Simulation summary

[HSE06-D3(BJ)//r²SCAN+rVV10 with a ωB97M-V cluster correction] β-Si3N4(0001) surface with 6.0 NH2/nm² and 6.0 NH/nm², reaction N-H* + N-Si(NH2)3* → (N)2Si(NH2)2* + NH3 (condensation; following N-H* + SiCl4 → N-SiCl3* + HCl and then N-SiCl3* + NH3 → N-SiCl2(NH2)* + HCl and then N-SiCl2(NH2)* + NH3 → N-SiCl(NH2)2* + HCl and then N-SiCl(NH2)2* + NH3 → N-Si(NH2)3* + HCl; the grafted Si is bonded to one NH of the surface), A_cell = 1.50 nm² (remark: not checked against measurements; the by-product is still bonded): reaction energy to the bound products, pre-desorption = 1.70 eV
[HSE06+D3(BJ)//r²SCAN+rVV10] a 4-atom W cluster on bare monoclinic ZrO2(-111), unreacted with the surface (remark: the same calculation in r2SCAN+rVV10 missed its lab check): ΔE(upright or heaped − flat-lying) = 0.32 eV
[optB86b-vdW] bilayer of GaSe-type GaInS2 (S-Ga-In-S from the bottom) on SnSe2 in AbC BccB stacking, stacking order: bottom → top, anions: uppercase, in-plane lattices: strained to match (remark: not checked against measurements; sensitive to the choice of valence shells): energy relative to AbC AbbA stacking = 7.14 meV per unit cell, interlayer gap Δz between the interfacial atomic planes = 3.089 Å
[ωB97M-V/SMD//B3LYP-D4] the aqueous cleavage of the Si-C bond of Si(OH)2F-CH3 (a cluster model of a low-k organosilicate) by NH2O⁻, 3 further explicit waters, etchant at 1 mol/L, associative path (remark: this method missed its lab check): reactant-complex free energy at 25 °C, referenced to the free reactants = -29.7 kJ mol⁻¹, activation free energy from the separated reactants to the first transition state (Si–O bond formation) at 25 °C = 13.8 kJ mol⁻¹, free-energy difference at 25 °C (first intermediate, an adduct, minus separated reactants) = -15.1 kJ mol⁻¹, free energy of the Si–O bond-forming/H-transfer transition state TS2 at 25 °C relative to the reactants at infinite separation = 67.3 kJ mol⁻¹, Gibbs free energy of the second intermediate (adduct) relative to the separated reactants at 25 °C = 52.4 kJ mol⁻¹, ΔG of TS3 relative to separated reactants (Si–C bond breaking, H transfer, 25 °C) = 114.4 kJ mol⁻¹
[harmonic transition-state theory on r²SCAN+rVV10//rev-vdW-DF2] Rh(CH2CHCH2)(CO)2* → Rh(CH2CHCH)(CO)2* + H* on Rh(211) precovered with 1.9 CH2CHCH2/nm², slab cell with a surface area of 1.07 nm² (remark: the same calculation in rev-vdW-DF2 missed its lab check on clean surfaces' barriers; the layer rearranges into a higher form than its reference, and a lower one may exist; the slab's lower magnetic state isn't used; may be too fast, as any rise to the separated fragments isn't counted): log10 of the forward rate constant in s⁻¹ at 200 °C = 10.6, log10 of the forward rate constant in s⁻¹ at 300 °C = 10.9, log10 of the forward rate constant in s⁻¹ at 400 °C = 11.2
[DFT-HSE06] oxygen vacancy with incorporated nitrogen near the interface between amorphous La2O3 and the amorphous SiO2 beneath it, at a depth of 0.5 Å in amorphous La2O3 from interface 1 (remark: one site in one model; shallow levels aren't counted; includes a wider rearrangement of the stack; a more oxidized form may be more stable): q(EF = E_VBM), a-La2O3 = 3 e, defect charge state with the Fermi level at the conduction band edge of amorphous La2O3 = -1 e
[HSE06-D3(BJ)] α-cristobalite SiO2(101) with 4.9 NH2 per nm², band of the rock of NH2 bonded to Si (mixed with the motion of the slab's own bonds; Si-N stretch of NH2 bonded to Si; 4 modes per cell) at the reacting site after the step N-H* + HfCl4 → N-HfCl3* + HCl, 1.6 nm² cell (remark: such values missed their lab check in r2SCAN+rVV10; one of several forms of this termination; the product may have lower forms): intensity-weighted average harmonic wavenumber = 906 cm^-1
[r²SCAN-D4/SMD//B3LYP-D4] water-induced Si–O bond rupture facilitated by aqueous H3PO4 in the organosilicate low-k model compound Si(CH3)2(OH)-OH, 3 additional explicit water molecules, 1 M etchant, direct pathway without adduct formation (remark: this method missed its lab check; the change with temperature is unreliable): common logarithm of the transition-state theory (TST) rate per bond per second in 1 molar etchant at 80 °C = -1.0, common logarithm of the transition-state theory (TST) rate per bond per second in 1 molar etchant at 160 °C = -0.1
[DD-r²SCAN] ZrSiO4 (I41/amd), vacancy of Si, net spin 1 μB at charge -1 and 0 μB at charge -2, in a metastable form at charge -1 (remark: one charge is never the lowest (negative U); such values missed their lab check): Franck–Condon energy EFC in final charge state -1, from the ground-state geometry of initial charge state -2 = 1.85 eV, Huang–Rhys factor S for relaxation in charge state -1 from the geometry of charge state -2 = 59, effective phonon energy at charge -1, -1/-2 configuration coordinate = 28 meV, Franck–Condon energy EFC in final charge state -2, from the ground-state geometry of initial charge state -1 = 1.87 eV, Huang–Rhys factor S for relaxation in charge state -2 from the geometry of charge state -1 = 44, effective phonon energy at charge -2, -1/-2 configuration coordinate = 38 meV
[PBEsol on HSE06 geometries] rutile tin dioxide, Zn(Sn)–N(O) pair, defect charge +2, electron spin 1/2, point symmetry ~C1: total nitrogen spin population = 0.54 electrons, total oxygen spin population = 0.38 electrons, total tin spin population = 0.04 electrons, total zinc spin population = 0.04 electrons
[DFT-r2SCAN] Zn2SnO4 (P4122) with W on 12.5% of the Sn sites (1.5×10²¹ cm⁻³), periodic array of neutral dopants, at the undoped r2SCAN lattice, no spin-orbit coupling (remark: not checked against measurements; dopant states pin the Fermi level, so the carrier count is an estimate): mean energy of the minority-spin W d level in the conduction band above the valence band edge = 4.45 eV, bottom of the minority-spin tungsten d level in the conduction band above the valence band edge = 4.15 eV, upper edge of the minority-spin W d resonance in the conduction band relative to the VBM = 4.84 eV, minority-spin W d-level occupancy in the CB = 0.0 %, share on W of the minority-spin W d level in the conduction band = 61 %
[rev-vdW-DF2] bilayer of HfSSe (S-Hf-Se from the bottom) on HfSSe (Se-Hf-S from the bottom) midway between AcB CbA and AcB AcB stacking, stacking sequence read from the bottom up, capital letters denote anions (remark: not checked against measurements; sensitive to the choice of valence shells): E_rel (reference: AcB CbA stacking) = -0.13 meV per unit cell, interlayer gap Δz between the interfacial atomic planes = 3.106 Å
[LAK on r²SCAN+rVV10 geometries] F-substituted 2H-MoS2 (P63/mmc, 6.25% of the S sublattice, 2.3×10²¹ dopants/cm³), bulk layered, fixed cell of the undoped crystal (r2SCAN+rVV10), periodic neutral dopants, mirror-only m site, SOC excluded (remark: not checked against measurements; another form is close in energy, and other methods may prefer it): ΔE on doping (lowest sublevel of the split CB edge, majority spin) = -0.229 eV, fraction of the majority-spin conduction-band-edge spectral weight in the lowest of its split levels = 24 %, doping-induced shift of the second-lowest sublevel of the split conduction band edge (majority spin) = -0.051 eV, percentage spectral weight of the second-lowest split CBM level, majority-spin channel = 14 %, shift upon doping of the third-lowest split CB-edge level, spin-majority = 0.053 eV, spectral weight of the third-lowest component of the split conduction band edge, spin majority = 19 %
[DD-r²SCAN] α-Al2O3 (R-3c), Y on Al's site next to a vacancy of Al, in its lowest form at each charge (remark: not checked against measurements): minimum principal component of the elastic dipole tensor, charge state -3, Fermi level at the valence band maximum (positive for expansion) = 22.7 eV, middle principal elastic dipole moment at charge -3, Fermi level at VBM (sign convention: positive expands the crystal) = 34.8 eV, maximum eigenvalue of the elastic dipole tensor Pij for q = -3 and EF = E_VBM (positive = expansive) = 46.2 eV
[r²SCAN on HSE06 geometries] HZO (Pc, no. 7), Ta(Hf)–La(Hf) pair, polar orthorhombic phase, Hf and Zr in alternate (001) planes, charge -1, spin 1/2, about C1 symmetry, nucleus: O with 1 Ta at 2.14 Å, 2 Zr at 2.15 to 2.26 Å and 1 Hf at 2.26 Å, 2.14 Å from the atom with the most spin (remark: in a test radical the isotropic part was over 25% off the all-electron value): ¹⁷O A_iso = -2.25 MHz, electron–nuclear dipolar coupling constant T for ¹⁷O (A∥ = A_iso + 2T) = -3.67 MHz
[DFT-r2SCAN] Al3Ru2 (I4/mmm, no. 139), isolated [100] nanowire with a diameter of 0.92 nm, made, longitudinal transport at 300 K, one 15-atom Al9Ru6 unit per period, from projections onto atom-centered spheres (remark: another spin state competes): relative contribution of under-coordinated atoms to the ballistic conductance = 90.0 %